formula; case; functional; remark; avg. bond length (stretching bonds) [Å]; k∥ (Cartesian, interatomic, along the bond) [eV/Å²]; hydrogen-bonding distance r(H···O) [Å]
amorphous SiO2 slab bearing 4.1 OH per square nanometer of surface; "band of the O-H stretch of hydrogen-bonded OH bonded to Si (the lower in wavenumber of 2 such; one mode per cell) at the reacting site before the step O-H* + O-Si(nPr)Cl2* → (O)2Si(nPr)Cl* + HCl (earlier: Si(nPr)Cl3 binds at O-H and loses Cl as HCl), computational cell 1.5 nm² in area"; r²SCAN+rVV10; one small patch, and a learned potential made the glass; 0.977; 41.7; 1.69